DFT results

the aqueous cleavage of the Si-N bond of Si(NH2)2F-NH2 (a cluster model of silicon nitride) by F⁻, 3 further explicit waters, etchant at 1 mol/L, associative path by B3LYP-D4/C-PCM (remark: this method missed its lab check; ωB97M-V's Si-N barriers are far below those from measured etch rates) → Gibbs energy rise at 25 °C (between the two points that set ωB97M-V's barrier) 90.1 kJ/mol